With PET-OMAD-S (machine-learned potential), we obtain for B1 Bi2 In1 (R3m) a formation energy of 0.53 eV per atom. With PBE+U, we obtain for Ga3 Gd2 Ir1 (P63/mmc) a magnetization M of 2.43 μB per atom. Calculations on Nb1 O8 Sc2 Ta1 (I-4) with vdW-DF2 yield a CBM effective mass of 2.50 m_0. Calculations on Fe2OF3 (Cmcm) with DFT (PBE) (remark: not the ground state) yield an a-axis lattice constant of 7.073 angstrom, a cell length b of 6.639 angstrom, a unit-cell parameter c of 6.175 angstrom, a ρ of 4.230 g/cc, an average nearest-neighbor distance ⟨dNN⟩ of 2.002 angstrom and a minimum first-shell distance around Fe of 1.898 angstrom. Calculations on Y2ScInN4 (P2/m) (-0.5% biaxial strain in the (010) plane) with MACE-MPA-0+D3(BJ) (machine-learned potential) yield a lowest zone-center optical phonon frequency (negative if imaginary) of 112.8 cm⁻¹. Calculations on hexagonal Gd2O3 (P-3m1) (-1% uniaxial strain along [11-20]) with rigid-ion Morse (force field) yield a strain energy Es of -0.725 meV/atom and an applied uniaxial stress (σ > 0 for tension) of 1.665 GPa. With rigid-ion Morse (force field), we obtain for Al2 Mg1 O6 Zr1 (R32) a cell volume per atom of 9.5 A^3/atom. Calculations on Zn2SeTe (P3m1) (-3.6% uniaxial strain along [0001], other dimensions held) with GLLB-SC yield a hole conductivity effective mass (directional harmonic mean) of 0.305 m_0. Calculations on Pd (Fm-3m) (+2% biaxial strain in the (001) plane, other dimensions held) with DFT (PBEsol) yield a density of electronic states g(E) within roughly 0.2 eV on either side of the Fermi level of 2.208 states/eV per atom, an average Fermi velocity of 2.847 10⁵ m/s, a strain energy Es of 14.88 meV/atom and an average in-plane stress (σxx + σyy)/2 (tensile > 0) of 7.587 GPa. Calculations on Ba1 Mg1 Mn1 Sn2 (P4/nmm) with DFT (PBE) yield a highest spin moment of any atom of 3.770 μB. With DFT (PBEsol), we obtain for rhombohedral double perovskite Ba2BiTaO6 (under uniaxial strain of +2% in the [0001] direction, other dimensions fixed) a CBM effective mass of 0.48 m_0. Calculations on Ge1 O4 Si1 (P21/c) (under uniaxial strain of -0.75% in the [001] direction) with DFT (PBEsol) yield a hole conductivity effective mass (directional harmonic mean) of 1.265 m_0, a strain energy Es of 0.474 meV/atom and an applied uniaxial stress (σ > 0 for tension) of -2.372 GPa. With DFT (r2SCAN), we obtain for C2 Nb1 Ti1 (P4/mmm) a cell volume per atom of 10.9 A^3/atom. Calculations on Mg4 O7 Zn3 (Imm2) ((010)-plane biaxial strain: +3%, cell clamped out of plane) with DFT (PBE) yield an average nearest-neighbor distance ⟨dNN⟩ of 2.142 angstrom, a minimum first-shell distance around O of 2.142 angstrom and a longest O bond length in the first coordination shell of 2.250 angstrom. Calculations on As2 Cl2 Fe1 Nb1 (P-6m2) (NSP calculation) with PBE+D3(BJ) yield a density of electronic states g(E) within roughly 0.4 eV on either side of the Fermi level of 0.558 states/eV per atom and a ΔE relative to the FM-initialized calculation of 6.17 meV per Fe atom. Calculations on Co1 Ni1 Si3 V1 (R3m) (under uniaxial strain of +1.2% in the [0001] direction) with DFT (r2SCAN) yield a density of electronic states g(E) within roughly 0.4 eV on either side of the Fermi level of 0.485 states/eV per atom, a strain energy Es of 1.643 meV/atom and an applied uniaxial stress (σ > 0 for tension) of 3.343 GPa. With DFT (PBE), we obtain for O4 Si1 Sn1 (P2) (under uniaxial strain of +1.5% in the [010] direction, other dimensions fixed) (remark: doubtful) a hole conductivity effective mass (directional harmonic mean) of 5.545 m_0. With DFT (LDA), we obtain for F4 La1 Rb1 (R-3m) ((0001)-plane biaxial strain: +1.6%, cell clamped out of plane) (remark: doubtful) a CBM effective mass of 0.53 m_0. Calculations on Co2 Si2 Zr1 (I4/mmm) ((001) plane strained biaxially by -2%) with DFT (PBE) yield a cell volume per atom of 13.2 A^3/atom. With DFT (PBE), we obtain for cubic perovskite YAlO3 a formation energy of -3.20 eV per atom. In experiments on YAlO3 (perovskite, Pnma), the formation enthalpy is -1813.4 kJ/mol (298 K). With DFT (PBEsol), we obtain for Li1 Mn1 O4 P1 (P-42c) a formation energy of -2.15 eV per atom. Calculations on HfTa2Nb4N7 (Cm) (+1% biaxial strain in the (001) plane, other dimensions held) with DFT (PBE) yield a density of electronic states g(E) within roughly 0.4 eV on either side of the Fermi level of 0.375 states/eV per atom, a strain energy Es of 4.484 meV/atom and an average in-plane stress (σxx + σyy)/2 (tensile > 0) of 6.734 GPa. Calculations on Sn1 Te4 V1 (P3m1) (FM ordering) with DFT (LDA) (remark: doubtful: it includes the strain energy of another functional's geometry) yield a formation energy of -0.13 eV per atom. With DFT (r2SCAN), we obtain for Mg5 S6 Zn1 (Cmmm) (remark: doubtful: it includes the strain energy of another functional's geometry) a formation energy of -1.51 eV per atom.